formula & space group & case & method & surface energy per unit area [J m-2] \\
\hline
Ru$_3$Si & P4/mmm & (001) surface plane & r2SCAN meta-GGA & 2.52 \\
hexagonal Mn3Ge & P63/mmc & (30-31) surface & r2SCAN meta-GGA & 1.31 \\